Simulation summary

[hybrid DFT (HSE06)] CaSO4·2H2O gypsum: high-frequency dielectric constant = 2.35, n = 1.53, birefringence Δn = 0.015, R (below Eg) = 0.044, αe = 8.84 Å³ per formula unit; vs expt.: refractive index 1.52 (gypsum, at 589 nm), size of the birefringence 0.009 (gypsum, single crystal, at 589 nm)
[DFT (r2SCAN)] SmNbO4 [C2/c]: high-frequency dielectric constant = 4.45, ionic dielectric constant ε_ion = 15.6, n = 2.11, birefringence Δn = 0.109, R (below Eg) = 0.127, αe = 9.92 Å³ per formula unit